Calculated properties

(100) CaCu3Y2 surface in P4/mmm, outermost layer CaY2, subsurface 3 Cu | r²SCAN | work function 3.19 eV
(102) BCuHg2S4 surface in I-4, outermost layer S, subsurface CuHg2BS, from the bulk band edges | r²SCAN | electron affinity 4.99 eV
CaO6Y2Zr in R3, Co_Zr defect | r²SCAN with HSE06 band edges (remark: further charges may be stable) | (+1/+2) charge transition level above the VBM 0.81 eV | (+1/+2) charge transition level below the CBM 5.42 eV | (0/+1) charge transition level above the VBM 1.38 eV | donor ionization energy (0/+1) 4.85 eV | acceptor ionization energy (-1/0) 2.32 eV | (-1/0) charge transition level below the CBM 3.91 eV
carbon in Fd-3m, (Al_C + Al_C) complex | HSE | binding energy Eb ((Al_C-Al_C)⁺¹ formed from Al_C⁰ + Al_C⁺¹, energy cost of separating the pair) 3.35 eV | binding energy Eb ((Al_C-Al_C)⁰ formed from Al_C⁰ + Al_C⁰, energy cost of separating the pair) 2.88 eV | binding energy Eb ((Al_C-Al_C)⁻¹ formed from Al_C⁻¹ + Al_C⁰, energy cost of separating the pair) -0.23 eV | binding energy Eb ((Al_C-Al_C)⁻² formed from Al_C⁻¹ + Al_C⁻¹, energy cost of separating the pair) -3.87 eV
(001) ordered Mg0.4Cd0.6Se surface in I-4m2, outermost layer half a layer of Cd, subsurface Se and Cd, from the bulk band edges | HSE | VBM depth below vacuum 6.12 eV
(010) HfMgO6Y2 surface in P2_1/c, outermost layer 2 O, subsurface YO | r²SCAN | displacement of surface oxygen atoms away from the middle of the slab -0.27 Å
ordered Ga0.75Al0.25N in Pm, N_Al defect | DD-RSH-CAM | (-2/-1) charge transition level above the VBM 4.11 eV | (-2/-1) charge transition level below the CBM 0.14 eV
HgS3Zn2 in Fdd2, V_S defect, 16b site (0.02, 0.42, 0.62) | DD-RSH-CAM (remark: further charges may be stable) | (0/+2) charge transition level above the VBM 1.25 eV | (0/+2) charge transition level below the CBM 1.36 eV
(100) Cu7LaO12 surface in Im-3, outermost layer LaCu3O4, subsurface 2 O, from the bulk band edges | HSE | VBM depth below vacuum 5.86 eV
SrY2S4 in Cmcm, F on S's site, site 4c at 0 0.45 0.25 | r²SCAN+rVV10 with HSE06 band edges | (0/+1) charge transition level above the VBM 2.22 eV | donor ionization energy (0/+1) 0.02 eV
CaRu4Sn6 in I-42m, neutral Sn vacancy, site 8i at 0.18 0.18 0.71, Sn-rich | r²SCAN | energy of formation 2.86 eV
ordered GaSb0.5P0.5 in I-42d, O_Sb defect, Δμ at the growth limit of lowest defect ΔHf | r²SCAN with HSE06 band edges (remark: further charges may be stable) | defect formation enthalpy with the Fermi energy at midgap 2.52 eV